crystal, case, theory, remark, defect-induced initial-state Si 2p CLS of a single atom at 0.0 Å from the centre of the defect [eV], "defect-induced Si 2p XPS binding energy shift in the initial-state approximation, averaged over 2 atoms located 2.3 Å from the center of the defect [eV]", defect-induced initial-state Si 2p CLS of a single atom at 2.4 Å from the centre of the defect [eV], "defect-induced Si 2p XPS binding energy shift in the initial-state approximation, averaged over 2 atoms located 3.5 Å from the center of the defect [eV]", defect-induced initial-state N 1s CLS of a single atom at 3.5 Å from the centre of the defect [eV], defect-induced initial-state O 1s CLS of a single atom at 3.6 Å from the centre of the defect [eV]
N-incorporated SiO2 on Si(001), "Si dangling bond (backed by three Si) (charge 0; spin moment 1 μB; 1.4 Å into the Si from the interface; nearest its centre are Si at 0.0 Å, Si at 2.3 Å and Si at 2.3 Å) in a stack", PBEsol on HSE06 geometries, atoms' shifts narrowly missed their lab check; one small model of the interface, 0.19, 0.06, 0.00, 0.04, -0.02, -0.01